rhombohedral Al3 O7 Sb1 [R3m, #160], in the Al3PO7 lattice; LDA; calculated minimum direct band gap 2.019 eV
YGaF6 [Fm-3m]; HSE06; calculated minimum direct band gap 8.965 eV; polycrystalline shear modulus in the Voigt-Reuss-Hill approximation 40.15 GPa; modulus of elasticity (Hill average) 105.6 GPa; elastic constant C11 237.7 GPa; elastic constant C12 23.67 GPa; elastic constant C44 17.86 GPa
tetragonal rutile SnO2, shear strain of +0.75% between the [110] and [001] directions; HLE17; calculated minimum direct band gap 1.484 eV [observed: SnO2 (P42/mnm): band gap = 3.6 eV (n-type)]
monoclinic Ge1 Si5 [P2/c, #13]; HSE06; calculated minimum direct band gap 1.090 eV
trigonal Bi2 Ge2 S5 [P-3m1, #164]; LDA; calculated minimum direct band gap 0.285 eV
monoclinic C18H8N4O2 [C2/m, #12]; DSH; calculated minimum direct band gap 3.697 eV
Si2H2Cl4 [P21/c]; HSE06+D3(BJ); calculated minimum direct band gap 5.793 eV
tetragonal zircon BiVO4 [I4_1/amd, #141], uniaxial strain ε = +2.25% along [001]; HSE06; calculated minimum direct band gap 3.819 eV; strain energy 4.670 meV per atom; uniaxial normal stress (compression negative) 4.623 GPa
BaSrO2 [P4/mmm]; LDA; calculated minimum direct band gap 1.867 eV
rhombohedral Hg2 Mg3 S1 Te4 [R3m, #160]; HISS; calculated minimum direct band gap 1.476 eV; hole eff. mass (directional harmonic avg.) 0.275 m0
rhombohedral Ag1 F6 Rb1 [R-3m, #166]; HSE06 (remark: doubtful: two programs disagree under PBEsol); calculated minimum direct band gap 3.724 eV
rhombohedral Be1 Cd3 Se4 [R3m, #160]; DD-PBE0; calculated minimum direct band gap 1.849 eV